Formula	Case	Functional	Remark	Quadrupole coupling C_Q of ¹⁷O [MHz]	Field-gradient asymmetry η
non-crystalline InGaZnO₄	O atom (neighbours Zn at 2.10 Å (which has 4 O), In at 2.11 Å (4 O), In at 2.28 Å (5 O), In at 2.42 Å (5 O); 2.45 Å from the defect) at an O vacancy (charge 0; the missing O was bonded to 3 In; nearest metals In at 1.7 Å, In at 1.8 Å, In at 2.1 Å, Zn at 3.1 Å and In at 3.2 Å)	r2SCAN	such values missed their lab check; a learned potential made the glass	4.61	0.12